At the r2SCAN level, the (100) surface of VMo4 (C2/m) (6.3 Å film) shows an average nearest-neighbour interatomic distance of 2.539 Å, a vertical distance between the film's topmost and bottommost nuclei of 4.713 Å and a shortest nearest-neighbor distance of 2.500 Å.